DFT results

## pre-reactive complex for the protonolysis reaction Hf(NH2)2I2 + NH3 → Hf(NH2)3I + HI in the gas phase, 2S+1 = 1
ωB97X-D3(BJ) results
H-I distance (bond that the reaction forms): 3.34 Å
H-I Mayer bond order (bond that the reaction forms): 0.00